Simulation summary

According to Stillinger-Weber (force field), Cd2HgS2Se (#156) has a lowest zone-centre optic mode frequency (negative when imaginary) of 54.75 cm⁻¹.